Computed values

According to PET-OMAD-S (machine-learned potential), Ge2ZnS2Te (#156) (on the lattice of Ge2SnS2Te) has a lowest optical phonon at the zone centre (negative if imaginary) of 34.21 cm⁻¹.